Computed values

## SnZr2 (space group I4/mmm, tetragonal)
DFT (r2SCAN) results
DOS within ~0.2 eV of E_F: 0.531 states/eV per atom
average Fermi velocity: 2.975 10⁵ m/s

## In3Rh7 (space group C2/m, monoclinic), (110) face, thickness t = 7.7 Å
r²SCAN+D3(BJ)+SOC results
DOS within ~0.2 eV of E_F: 1.014 states/eV per atom

## Ag2ZrHf (space group P4mm, tetragonal), (110) face, thickness t = 7.3 Å
r²SCAN+SOC results
DOS within ~0.2 eV of E_F: 0.838 states/eV per atom

## Ga5NiPdSr (space group Imm2, orthorhombic)
DFT (LDA) results
DOS within ~0.2 eV of E_F: 0.299 states/eV per atom

## Sr2MgAg (space group P4/mmm), (110) surface, 8.3 Å film
DFT (r2SCAN) results
remark: doubtful
DOS within ~0.2 eV of E_F: 0.801 states/eV per atom

## MoW4Ta (space group P-3m1, trigonal), (11-20) face, thickness t = 11.2 Å
DFT-PBEsol results
DOS within ~0.2 eV of E_F: 0.609 states/eV per atom

## MoTi4 (space group I4/m, tetragonal), (101) face, thickness t = 8.7 Å
HSEsol results
DOS within ~0.2 eV of E_F: 0.873 states/eV per atom

## GaCa2Si (space group Amm2, orthorhombic), (110) face, thickness t = 8.9 Å
DFT (LDA) results
DOS within ~0.2 eV of E_F: 0.574 states/eV per atom

## Cu3Au-type Pt3Mn, (311) face, thickness t = 7.0 Å
DFT (r2SCAN) results
DOS within ~0.2 eV of E_F: 0.834 states/eV per atom
spin polarization near E_F: -3.49 %
largest local magnetic moment (spin contribution): 4.231 Bohr magnetons

## GaPtZr4 (space group I422, tetragonal), (100) face, thickness t = 13.3 Å
DFT-PBEsol results
DOS within ~0.2 eV of E_F: 1.119 states/eV per atom

## FePdNi4 (space group C2/m), (110) surface, 9.6 Å film
hybrid DFT (HSE06) results
remark: doubtful: the cells may be in different spin or electronic states, so their differences needn't come from the stated change
DOS within ~0.2 eV of E_F: 0.222 states/eV per atom
spin polarization near E_F: -23.44 %
largest local magnetic moment (spin contribution): 3.493 Bohr magnetons

## MoHf5N6 (space group P-62m, hexagonal), (10-10) face, thickness t = 4.6 Å
rev-vdW-DF2 results
DOS within ~0.2 eV of E_F: 0.690 states/eV per atom

## AlSc2Si2 (space group P4/mbm, tetragonal), (100) face, thickness t = 19.6 Å
DFT-PBEsol results
DOS within ~0.2 eV of E_F: 0.460 states/eV per atom

## Ga2Zn2Pt2Mg (space group R-3m, rhombohedral), (11-20) face, thickness t = 10.8 Å
hybrid DFT (HSE06) results
DOS within ~0.2 eV of E_F: 0.335 states/eV per atom

## Hf3Zn2 (space group P4/mmm), (101) surface, 12.7 Å film
DFT (r2SCAN) results
DOS within ~0.2 eV of E_F: 0.754 states/eV per atom

## IrNb4Ti4 (space group I4/mmm, tetragonal), (110) face, thickness t = 13.6 Å
HSEsol results
DOS within ~0.2 eV of E_F: 0.997 states/eV per atom